Q: What does DFT-r2SCAN give for Cu4 Ge1 Sn1 (#63)?
A: The magnetization M is 0.00 μB per atom.

Task: estimate the DFT-r2SCAN result for Ag1 Cd1 Sb1 (#216).
Answer: magnetization M 0.00 μB per atom